Computed values

With harmonic transition-state theory on RPBE//rev-vdW-DF2, we obtain for the reaction cyclo[CH(O)CH2CH2CHCHCH]* + O* → cyclo[CH(O)CH2CHCHCHCH]* + OH* on Ru(10-15) a log10(kf/s⁻¹) at 200 °C, per site at unit coverages of -1.1, a log10(kf/s⁻¹) at 300 °C, per site at unit coverages of 1.4, a log10(kf/s⁻¹) at 400 °C, per site at unit coverages of 3.2 and a base-10 logarithm of the per-site reverse rate constant in s⁻¹ at 300 °C and unit coverages of 1.1.
With harmonic transition-state theory on RPBE//rev-vdW-DF2, we obtain for the surface reaction CH₃NH₂_ads → CH₃NH_ads + H_ads on single-crystal Mo(110) a lg(k_fwd/s⁻¹) at 200 °C of 4.7, a lg(k_fwd/s⁻¹) at 300 °C of 6.1, a lg(k_fwd/s⁻¹) at 400 °C of 7.1, a base-10 logarithm of the per-site reverse rate constant in s⁻¹ at 300 °C and unit coverages of 0.1 and a log10 of the reaction probability per incident gas molecule at 300 °C of -5.2.